{"compound": "β-Si3N4 (0001) with surface densities of 6.0 nm⁻² for NH2 and 6.0 nm⁻² for NH", "system": "Cl atom (bonded to 3 F, and to N of the surface) of intact adsorbed ClF3, coverage 0.67 per nm²", "method": "r2SCAN ΔSCF on r2SCAN+rVV10 geometries", "remark": "its lab check passed, but had no case like this; at best metastable, as a reacted form is lower; less sure, as electrons probably drifted into a level that the hole pulls down", "Cl 2p3/2 binding energy (referenced to the vacuum level of the adsorbate-free surface, calibrated to one measured line) [eV]": 207.15}
{"compound": "amorphous InGaZnO4", "system": "13 O atoms (those within 4 Å of the defect) at an O vacancy holding two H (charge 0; as two H on metals; the missing O was bonded to 2 Ga and 1 Zn; nearest metals Ga at 1.7 Å, Ga at 1.9 Å, Zn at 2.0 Å, Zn at 3.8 Å and In at 3.9 Å)", "method": "r2SCAN", "remark": "not checked against measurements; a learned potential made the glass", "initial-state contribution to the mean oxygen 1s binding-energy shift from the same atoms in the absence of the defect [eV]": 0.03}
{"compound": "vitreous Si2N2O", "system": "reaction Si-N + NH3 → Si-NH2 + H-N of one molecule with one Si-N bond, lowest found in a search over such bonds", "method": "PBE0-D3(BJ) on r2SCAN+rVV10 geometries", "remark": "the same calculation in r2SCAN+rVV10 missed its lab check on reaction energies; a learned potential made the glass", "reaction energy ΔE referenced to the isolated molecule and the bare glass, negative if favorable [eV]": -1.28}
{"compound": "4H-carborundum", "system": "As-O pair (As(Si)–O(C)), 4H polytype, charge +2, spin 1/2, on the hexagonal site of C and the quasi-cubic site of Si, about Cs symmetry", "method": "r2SCAN on HSE06 geometries", "total spin population on the As atoms [electrons]": 0.45, "total spin population on the C atoms [electrons]": 0.31, "total spin population on the O atoms [electrons]": 0.11, "total spin population on the Si atoms [electrons]": 0.13}
{"compound": "2,2,6,6-tetramethyl-3,5-heptanedione (enol) adsorbed on amorphous SiO2 with 4.1 Si-CH3 per nm²", "system": "coverage 0.34 per nm², intact", "method": "HSE06-D3//r2SCAN+rVV10", "remark": "not checked against measurements; one small patch, and a learned potential made the glass; at best metastable, as a reacted form is lower in r2SCAN+rVV10", "adsorption energy, negative when adsorption is favourable [eV]": -0.79}
{"compound": "reaction IrH(CO)4(g) + SiH4(g) → Ir(SiH3)(CO)4(g) + H2(g)", "method": "ωB97X-D3(BJ)", "length of the new iridium–silicon bond in the first reaction product [Å]": 2.44, "Mayer bond order between the newly bonded Ir and Si atoms in the first product": 0.76, "partial atomic charge (Hirshfeld) on Ir in product 1 [e]": -0.03, "length of the new H-H bond in the second product [Å]": 0.76, "MBO(H–H) for the new bond in product 2": 1.00}
{"compound": "a free-standing (100) film of 6 cation layers cut from monoclinic (P21/c) HfO2", "system": "with 1 H2O taken up on each face per 27 Å² cell", "method": "r2SCAN+rVV10", "remark": "not checked against measurements; sensitive to the arrangement of H; the k-mesh can miss a band edge", "E_vac − E_VBM averaged over both surfaces [eV]": 6.96, "EA (average of both surfaces) [eV]": 2.28, "theoretical bandgap energy (counting any surface states) [eV]": 4.68}
{"compound": "isolated neutral Ne–Sr atom pair", "system": "lowest electronic state found, the interaction energy over the bare nuclei's repulsion", "method": "scalar-relativistic r2SCAN", "remark": "not checked against measurements", "screening function Φ(R = 3 Å)": 6.54e-05, "screening function Φ(R = 3.25 Å)": 4.72e-05, "screening function Φ(R = 3.5 Å)": 3.25e-05}
{"compound": "rs-Al0.83Sc0.17N doped with 6.25% O (anion-site basis) and containing 2.08% compensating cation vacancies (cation-site basis)", "system": "stress-free, one quasi-random Al39Sc8N45O3 cell", "method": "r2SCAN+rVV10", "effective CN of O": 4.5, "average length of bonds to O [Å]": 2.028}
{"compound": "MoCl5* + AlH2* → MoCl4* + AlH2Cl* on Mo(110)", "method": "optB88-vdW//rev-vdW-DF2", "remark": "this method puts whole depositions too far uphill", "reaction energy with each species adsorbed separately [eV]": -1.22}
{"compound": "amorphous TiO2 with 4.1 OH/nm²", "system": "MoO2Cl2 adsorbed on a full inhibitor layer of butylphosphonic acid (bound by BuPO3H2 + OH* → PC4H10O3* + H2O; 3.4 per nm²), 1.46 nm² cell", "method": "HSE06-D3(BJ)//r2SCAN+rVV10", "remark": "not checked against measurements; one patch of a glass that a learned potential made", "energy change on adsorption of the intact molecule (negative if bound) [eV]": -0.75}
{"compound": "molybdenum monophosphide (MoP)", "space_group": "P-6m2", "system": "WC-type structure, in tension along [2-1-10], other stresses relaxed", "method": "r2SCAN", "interatomic distance of the most elongated Mo-P neighbor pair at 12.5% strain in tension [Å]": 2.527, "interatomic distance of the most elongated Mo-P neighbor pair at 15% strain in tension [Å]": 2.538, "interatomic distance of the most elongated Mo-P neighbor pair at 17.5% strain in tension [Å]": 2.549, "interatomic distance of the most elongated Mo-P neighbor pair at 20% strain in tension [Å]": 2.560, "interatomic distance of the most elongated Mo-P neighbor pair at 22.5% strain in tension [Å]": 2.571, "interatomic distance of the most elongated Mo-P neighbor pair at 25% strain in tension [Å]": 2.580}
{"compound": "EtCOOH adsorbed on Si(100)-(2×1), with one Cl on each dimer atom", "system": "coverage 0.85 per nm², reacted: 1 of its O on 1 Si, 1 of its C on 1 Si, inserted into a surface bond, and in the surface 1 Si-Si bond opened", "method": "HSE06-D3//r2SCAN+rVV10", "remark": "not checked against measurements; other products may be lower", "adsorption energy with surface reaction, referenced to the gas-phase molecule (exothermic negative) [eV]": -0.26}
{"compound": "one Cr atom on free-standing monolayer 1H-MoS2 with one Mo vacancy", "system": "where it lands, in a periodic sheet of 80 atoms", "method": "r2SCAN+rVV10", "highest occupied molecular orbital (HOMO) energy with respect to the vacuum on the atom's side of the sheet [eV]": -6.12, "LUMO energy relative to the vacuum level on the atom's side [eV]": -4.80}
{"compound": "the reactant complex of the gas-phase reaction Hf(CH3)2Cp2 + Si(O)(OSiH3)3 → Hf(CH2)(CH3)Cp2 + Si(OH)(OSiH3)3", "system": "doublet; second reactant: a molecular model of a non-bridging oxygen, which is an Si-O radical; surface modeled: silica", "method": "ωB97X-D3(BJ)", "ΔS(298 K, 1 bar) relative to separated reactants [J/(mol K)]": -220.9, "bond length d_C–O of the additional bond between the two reacting species [Å]": 2.23, "C-O Mayer bond order (extra bond between the reactants)": 0.34, "Hirshfeld partial charge summed over the first reactant's atoms [e]": 0.43, "spin density summed over the first reactant's atoms": 0.54}
{"compound": "monoclinic zirconium(IV) oxide", "system": "N dopant on an O site, charge 0, spin 1/2, on the O site with 3 Zr at a mean 2.09 Å, about C1 symmetry, nucleus: O with 4 Zr at 2.16 to 2.27 Å, 2.99 Å from the atom with the most spin, mean of 2 alike", "method": "DD-PBE0 on HSE06 geometries", "remark": "this charge is never the stable one", "¹⁷O Fermi contact term [MHz]": -4.26, "uniaxial hyperfine constant b of the oxygen-17 nucleus (A∥ = a + 2b) [MHz]": -2.30, "quadrupolar coupling constant χ of oxygen-17 [MHz]": -0.75, "spin density integrated over the atom's Voronoi cell [electrons]": 0.014}